| Crystal | Symmetry | Method | Result | measured |
|---|---|---|---|---|
| hexagonal SiGe | P-6m2 | GW (G0W0 from PBE) | computed band gap E_g 0.86 eV | Si0.5Ge0.5 (alloy, amorphous): optical gap 1.43 eV (film, hydrogenated a-Si,Ge:H, about 50 at.% Ge, magnetron sputtered, Tauc plot) |
| Rh3Ag | P4/mmm | GGA-PBEsol | bulk resistivity at room temperature 7.1 μΩ·cm | - |